Computed values

Q: What does r2SCAN give for Hf₂Zn₃ (#63)?
A: The ρ_calc is 10.69 g cm⁻³, the energy above the convex hull of competing phases is 22 meV atom⁻¹, the crystal binding energy relative to isolated atoms is 3.68 eV atom⁻¹ and the density of states at the Fermi level is 0.63 per eV per atom.

Experiment gives MgSiO3 (enstatite, Pbca) a density of 3190 kg/m³.
Task: estimate the r2SCAN result for magnesium metasilicate (#2).
Answer: ρ_calc 3.07 g cm⁻³, energy above the convex hull of competing phases 42 meV atom⁻¹ and crystal binding energy relative to isolated atoms 6.01 eV atom⁻¹

Task: estimate the r2SCAN result for Zr4Al2S (C2/m).
Answer: ρ_calc 5.34 g cm⁻³, energy above the convex hull of competing phases 41 meV atom⁻¹, crystal binding energy relative to isolated atoms 5.53 eV atom⁻¹ and density of states at the Fermi level 0.63 per eV per atom

Task: estimate the r2SCAN+rVV10 result for As₄Mg₂PbSi (#82).
Answer: ρ_calc 4.68 g cm⁻³, energy above the convex hull of competing phases 73 meV atom⁻¹ and crystal binding energy relative to isolated atoms 3.29 eV atom⁻¹

Q: What does r2SCAN+U+rVV10 give for copper(II) triflate (#2)?
A: The ρ_calc is 2.89 g cm⁻³ and the energy above the convex hull of competing phases is 129 meV atom⁻¹.

Task: estimate the r2SCAN result for Au₄HfLi (#12).
Answer: ρ_calc 15.47 g cm⁻³, energy above the convex hull of competing phases 25 meV atom⁻¹, crystal binding energy relative to isolated atoms 4.12 eV atom⁻¹ and density of states at the Fermi level 0.37 per eV per atom

Q: What does r2SCAN give for As₂Mg₂Zn (#156)?
A: The ρ_calc is 4.38 g cm⁻³, the energy above the convex hull of competing phases is 9 meV atom⁻¹ and the crystal binding energy relative to isolated atoms is 2.73 eV atom⁻¹.

Q: What does r2SCAN give for AsInO₃ (#160)?
A: The ρ_calc is 5.07 g cm⁻³, the energy above the convex hull of competing phases is 39 meV atom⁻¹ and the crystal binding energy relative to isolated atoms is 4.28 eV atom⁻¹.

Q: What does r2SCAN give for Cu₂GaInS₄ (#82)?
A: The ρ_calc is 4.59 g cm⁻³, the energy above the convex hull of competing phases is 4 meV atom⁻¹ and the crystal binding energy relative to isolated atoms is 3.78 eV atom⁻¹.

Task: estimate the PBEsol result for O₈SnTi₃ (#3).
Answer: ρ_calc 5.10 g cm⁻³ and energy above the convex hull of competing phases 28 meV atom⁻¹

Q: What does r2SCAN give for BCSc (#63)?
A: The ρ_calc is 3.48 g cm⁻³, the energy above the convex hull of competing phases is 80 meV atom⁻¹, the crystal binding energy relative to isolated atoms is 6.57 eV atom⁻¹ and the density of states at the Fermi level is 0.17 per eV per atom.

Q: What does r2SCAN give for BrGdTe (#59)?
A: The ρ_calc is 5.44 g cm⁻³, the energy above the convex hull of competing phases is 11 meV atom⁻¹ and the crystal binding energy relative to isolated atoms is 4.39 eV atom⁻¹.

Task: estimate the r2SCAN result for L21 Cu₂InSm.
Answer: ρ_calc 8.78 g cm⁻³, energy above the convex hull of competing phases 24 meV atom⁻¹ and density of states at the Fermi level 0.32 per eV per atom

Q: What does r2SCAN give for Ca₂Cu₃Rh (#166)?
A: The ρ_calc is 6.15 g cm⁻³, the energy above the convex hull of competing phases is -23 meV atom⁻¹, the crystal binding energy relative to isolated atoms is 3.81 eV atom⁻¹ and the density of states at the Fermi level is 0.32 per eV per atom.

Task: estimate the r2SCAN result for K₂Pt₃Se₆Sn (#164).
Answer: ρ_calc 6.37 g cm⁻³, energy above the convex hull of competing phases -10 meV atom⁻¹ and crystal binding energy relative to isolated atoms 3.88 eV atom⁻¹

Task: estimate the r2SCAN result for CdInSbTe (Pmn21).
Answer: ρ_calc 5.61 g cm⁻³, energy above the convex hull of competing phases 16 meV atom⁻¹ and crystal binding energy relative to isolated atoms 2.46 eV atom⁻¹

Q: What does r2SCAN+rVV10 give for CdGaSbTe (#31)?
A: The ρ_calc is 5.72 g cm⁻³, the energy above the convex hull of competing phases is 30 meV atom⁻¹ and the crystal binding energy relative to isolated atoms is 2.75 eV atom⁻¹.

Q: What does r2SCAN give for W7Mo (Im-3m)?
A: The ρ_calc is 18.06 g cm⁻³, the energy above the convex hull of competing phases is 8 meV atom⁻¹, the crystal binding energy relative to isolated atoms is 7.67 eV atom⁻¹ and the density of states at the Fermi level is 0.38 per eV per atom.

Q: What does r2SCAN give for KSbB2O6 (Cc)?
A: The ρ_calc is 3.75 g cm⁻³, the energy above the convex hull of competing phases is -7 meV atom⁻¹ and the crystal binding energy relative to isolated atoms is 5.50 eV atom⁻¹.

Q: What does r2SCAN give for BaP₃ (#12)?
A: The ρ_calc is 3.88 g cm⁻³, the energy above the convex hull of competing phases is 34 meV atom⁻¹ and the crystal binding energy relative to isolated atoms is 3.85 eV atom⁻¹.

Q: What does r2SCAN+rVV10 give for AlCrMgS₄ (#74)?
A: The ρ_calc is 2.94 g cm⁻³, the energy above the convex hull of competing phases is 4 meV atom⁻¹ and the crystal binding energy relative to isolated atoms is 4.42 eV atom⁻¹.

Q: What does r2SCAN+rVV10 give for Pb₂Pd₃Sb (#36)?
A: The ρ_calc is 11.19 g cm⁻³, the energy above the convex hull of competing phases is -10 meV atom⁻¹, the crystal binding energy relative to isolated atoms is 4.08 eV atom⁻¹ and the density of states at the Fermi level is 0.29 per eV per atom.

Q: What does r2SCAN+U give for Cu11Mn13O32 (R3)?
A: The ρ_calc is 5.56 g cm⁻³ and the energy above the convex hull of competing phases is 14 meV atom⁻¹.

Task: estimate the vdW-DF3-opt2 result for PtSeSn (#198).
Answer: ρ_calc 10.30 g cm⁻³

Q: What does r2SCAN give for B₆O₁₅Tm₄ (#15)?
A: The ρ_calc is 7.09 g cm⁻³ and the energy above the convex hull of competing phases is 37 meV atom⁻¹.

Task: estimate the r2SCAN+U result for BaF₇GaMn (#15).
Answer: ρ_calc 4.92 g cm⁻³ and energy above the convex hull of competing phases -4 meV atom⁻¹

Q: What does r2SCAN+rVV10 give for GaNi₃Te₂ (#194)?
A: The ρ_calc is 7.68 g cm⁻³, the energy above the convex hull of competing phases is -10 meV atom⁻¹, the crystal binding energy relative to isolated atoms is 4.11 eV atom⁻¹ and the density of states at the Fermi level is 0.61 per eV per atom.

Task: estimate the r2SCAN result for CMn₃Zn (#221).
Answer: ρ_calc 6.43 g cm⁻³, energy above the convex hull of competing phases -26 meV atom⁻¹, crystal binding energy relative to isolated atoms 3.87 eV atom⁻¹ and density of states at the Fermi level 0.38 per eV per atom

Q: What does r2SCAN give for ZnIn2SnP4 (I-4)?
A: The ρ_calc is 4.62 g cm⁻³, the energy above the convex hull of competing phases is 3 meV atom⁻¹ and the crystal binding energy relative to isolated atoms is 3.21 eV atom⁻¹.

Q: What does r2SCAN+rVV10 give for Ho₄MgS₇ (#8)?
A: The ρ_calc is 5.86 g cm⁻³ and the energy above the convex hull of competing phases is 19 meV atom⁻¹.

Q: What does r2SCAN+rVV10 give for Mg4GeSi (R-3m)?
A: The ρ_calc is 2.58 g cm⁻³, the energy above the convex hull of competing phases is -1 meV atom⁻¹ and the crystal binding energy relative to isolated atoms is 2.97 eV atom⁻¹.

Task: estimate the r2SCAN+rVV10 result for AsMgPd₃ (#12).
Answer: ρ_calc 9.02 g cm⁻³, energy above the convex hull of competing phases 27 meV atom⁻¹, crystal binding energy relative to isolated atoms 4.18 eV atom⁻¹ and density of states at the Fermi level 0.37 per eV per atom